DFT results

| formula | space group | system | functional | volume [Å³ per atom] |
|---|---|---|---|---|
| MgHgSe2 | Cc | - | HSE06 | 27.8 |
| triclinic C4H20B4Cl2N2O6 | No. 2 | at a pressure of 3 GPa | MACE-MPA-0+D3(BJ) (machine-learned potential) | 8.6 |